Simulation summary

r2SCANh predicts that Mg15BeSi16As32 (P-4, no. 81) has a volume of 23.0 Å³/atom.
r2SCAN+rVV10 gives the CuAlS2(0 1 0) surface (Pna2_1, no. 33) a surface energy of 0.75 J/m2.
r2SCAN+rVV10 gives the (100) surface of La3PbC (Pm-3m) a surface energy of 0.89 J/m2.
a search for surface states (r2SCAN+rVV10) predicts that Ca2BiBr (I4_1/amd, no. 141) (remark: a narrow gap among heavy atoms, without spin-orbit coupling) has a computed part of the gap that surface states fill of 0.01 eV, a computed reach of filled surface states into the gap of 0.00 eV and a computed reach of empty surface states into the gap of 0.01 eV.
DFT (r2SCAN) predicts that the Be3P2(1 0 1) surface (P-4m2, no. 115) has a surface energy of 0.81 J/m2.
derived from HSE06, and from the study of self-trapping (r2SCAN, with the carrier's self-interaction removed), with any spin-orbit correction gives K15NaZn8Ge8O31(O2) (P1, no. 1) a computed band gap, with any spin-orbit shift, less the depth of the self-trapped hole's level of 1.64 eV.
DFT (r2SCAN) predicts that NaCoTiO4 (P-1, no. 2) has a net magnetic moment of 0.00 μB/atom.
hybrid DFT (HSE06) gives Al2GeO5 (Cc) a volume of 9.0 Å³/atom.
r2SCAN+rVV10 predicts that TaS2 (P6_3mc, no. 186) has a density of 6.89 g/cm³, an energy above competing phases of 26 meV/atom, a cohesive energy of 6.01 eV/atom and a states at Fermi level of 0.48 per eV per atom. In the lab, TaS2 (phase not stated) shows a density of 6.86 g/cm³ and a cohesive energy of 5.87 eV per atom.
r2SCAN+rVV10 predicts that LaAcN2 (Pna21) has a shear modulus of 18 GPa and a Young's modulus of 50 GPa.
r2SCAN+rVV10 predicts that Cs5As3O10 (C2, no. 5) has a net magnetic moment of 0.00 μB/atom.
DFT (r2SCAN) predicts that Ce4Os7 (P-3m1, no. 164) (remark: the magnetic order is undecided) has a net magnetic moment of 0.10 μB/atom.
DFT (r2SCAN) gives the ScVRu2(1 1 1) surface (P4/mmm, no. 123) a surface energy of 2.30 J/m2.
DFT (r2SCAN) predicts that Ac5RuS4 (C2/m, no. 12) has a bulk modulus of 63 GPa.
G0W0 from r2SCAN (with r2SCAN's spin-orbit coupling added) gives Pb2O3 (R3c, no. 161) a computed least direct gap by G0W0 with spin-orbit coupling of 1.95 eV and a computed excess of the least direct gap over the band gap by G0W0 with spin-orbit coupling of 0.51 eV.
DFT (r2SCAN) gives LiAlSiO4 (I-4, no. 82) a hole self-trapping energy of 1.15 eV, a depth of the self-trapped hole's level of 2.73 eV and a depth of the level of a hole self-trapped on O of 2.73 eV.
HSE06+D3 gives CuF2 (Fmm2) a net magnetic moment of 0.00 μB/atom.
hybrid DFT (HSE06) gives Na2USiO6 (P21/m) a computed band gap of 3.99 eV.
DFT (r2SCAN) predicts that Y2Ta2O5N2 (I4_1/amd, no. 141) has a formation energy of -2.90 eV/atom.
DFT (r2SCAN) gives the Ta3Ru8Al5(1 1 0) surface (Pm-3m, no. 221) a surface energy of 2.77 J/m2.
r2SCAN+rVV10 predicts that the KAgCuSbS4(1 0 0) surface (I-4, no. 82) has a surface energy of 0.29 J/m2.
DFT (r2SCAN) gives the PtZn3(1 1 1) surface (Pm-3m, no. 221) (remark: on (111), nearest to Pt and Zn) a barrier to splitting gaseous H2S in r2SCAN of 0.01 eV, a barrier to splitting adsorbed H2S in r2SCAN of 0.17 eV, a transition-state energy for splitting H2S in r2SCAN of 0.01 eV and an energy of H2S's fragments side by side in r2SCAN of -0.97 eV.
DFT (r2SCAN) gives Ni2In2Sn (P3m1, no. 156) a density of 8.72 g/cm³, an energy above competing phases of 43 meV/atom, a cohesive energy of 3.65 eV/atom and a states at Fermi level of 0.25 per eV per atom.
r2SCAN+rVV10 predicts that Sc5HfN5 (C2/m, no. 12) has a shear modulus of 149 GPa and a Young's modulus of 356 GPa.
DFT (r2SCAN) predicts that MgAl2ZrN4 (R-3m, no. 166) has a net magnetic moment of 0.00 μB/atom.
DFT (r2SCAN) predicts that Rb4W4O13 (P4/mmm, no. 123) has a shear modulus of 58 GPa and a Young's modulus of 152 GPa.
DFT (r2SCAN) predicts that Y2MnIr5B2 (P4/mbm) has a bulk modulus of 208 GPa.
hybrid DFT (HSE06) gives Li6O2Te (Pbam, no. 55) a formation energy of -1.59 eV/atom.
DFT (r2SCAN) predicts that the NaPa3P4(0001) surface (R-3m, no. 166) has a surface energy of 0.55 J/m2.
DFT (r2SCAN) predicts that the Sc6Rh8Pb3(0001) surface (P3m1, no. 156) (remark: on the Sc side of (0001), with the saddle 1.04 eV below the gas) has a barrier to splitting gaseous H2O in r2SCAN of 0.00 eV.
DFT (r2SCAN) gives the ZrVCu4(1 0 0) surface (F-43m, no. 216) a work function of 4.01 eV.
r2SCAN+rVV10 predicts that half-Heusler HfPtSn has a formation energy of -1.09 eV/atom.